Simulation summary

With rev-vdW-DF2//r2SCAN+rVV10, we obtain for the etch step (*CH2)Si(CH3)3 + HF(g) → *CH3 + SiF(CH3)3(g) (HF breaking the last Si-C back bond) on α-cristobalite SiO2(101) surface with 4.9 single silanols/nm² (1.63 nm² slab model) (remark: not checked against measurements) a reactant adsorption energy (negative if bound) of -0.63 eV, a net energy change from isolated reactants to isolated products of -1.18 eV, a rxn energy (sep. reactants → sep. products, best site found) of -1.26 eV, an energy of reaction from infinitely separated reactants to surface-bound products prior to desorption of -1.78 eV and a desorption energy of the gas-phase product of 0.59 eV.